First-principles data

| compound | symmetry | case | functional | remark | result | experiment |
|---|---|---|---|---|---|---|
| Li4SSe | P4/mmm | (101) surface, 6.7 Å film | DFT-r2SCAN | - | calculated lowest direct band-gap energy E$_{dir}$ 3.870 eV | - |
| hexagonal intermetallic Sc$_{3}$Rh$_{2}$In$_{3}$ | P$\bar{6}$2m | (10$\bar{1}$0) facet, 12.8 Å thick | DFT (LDA) | - | work function 3.3 eV | - |
| ScSbTe | I4/mmm | - | r²SCAN+D3(BJ) | - | formation energy per atom -1.0 eV atom⁻¹ | - |
| rhombohedral intermetallic Ir$_{3}$Sn$_{4}$ | R$\bar{3}$m | (10$\bar{1}$1) facet, 3.6 Å thick | DFT-HSE06 | doubtful: it includes the strain energy of another functional's geometry | specific surface energy 1.1 J/m2 | - |
| Ti4CoBi2 | I4/mcm | (101) surface, 10.9 Å film | HSEsol | - | calculated bandgap 0.0 eV | - |
| tetragonal intermetallic Sc$_{3}$Ru$_{2}$Ni | P4/mmm | - | SevenNet-0 (machine-learned potential) | without LO-TO splitting | top zone-centre optical mode 247 cm^-1 | - |
| BaYMn4P4 | P4/mmm | Se substituting for P (4-fold site), 1 in 16 | DFT-r2SCAN | - | substitutional energy 0.1 eV | - |
| InSiTe3 | P-31m | Rh substituting for Si, 1 in 6 | DFT-HSE06 | - | calculated energy gap between occupied and unoccupied states 0.000 eV | - |
| tetragonal intermetallic V$_{2}$NiCu | P4/mmm | (110) facet, 7.0 Å thick | DFT (LDA) | - | work function 4.5 eV | - |
| tetragonal GeS$_{2}$ (germanium disulphide) | P4$_{2}$/nmc | point defect Pb$_{Ge}$, 1 out of 18 | evGW0@r²SCAN | - | calculated maximum bandgap in the neighbourhood of the Fermi energy 2.058 eV; calculated energy gap between occupied and unoccupied states 2.058 eV | undoped GeS2 (phase not stated): band gap = 3.4 eV |
| tetragonal gallium aluminum arsenide (Ga$_{5}$Al$_{3}$As$_{8}$) | P$\bar{4}$m2 | point defect Te$_{As}$ (next to 1 Al and 3 Ga), 1 out of 32 | DFT-r2SCAN | doubtful | substitutional energy 1.1 eV | - |
| tetragonal intermetallic Mo$_{5}$Pt$_{4}$ | I4/mmm | - | MEAM (force field) | without LO-TO splitting | top zone-centre optical mode 335 cm^-1 | - |